DFT results

At the DFT (PBEsol) level, SrAuBi in P-6m2 shows an incompressibility of 47 GPa. According to WC, monoclinic Na$_{2}$LaInSe$_{4}$ in #10 (remark: doubtful: it includes the strain energy of another functional's geometry) has an enthalpy of formation of -1.3 eV per atom. According to rev-vdW-DF2, SnPt2S4Se2 in P3m1 (+1.5% biaxial strain in the (0001) plane) has a total energy per atom referenced to zero strain of 4.714 meV per atom and an average in-plane normal stress (+ tensile, − compressive) of 2.449 GPa. At the DFT (PBEsol) level, tetragonal SrAg$_{4}$Ge$_{3}$ in #123 (in the SrZn$_{4}$Ge$_{3}$ lattice) shows an electronic density of states near the Fermi level (within about 0.2 eV) of 0.350 states/eV per atom.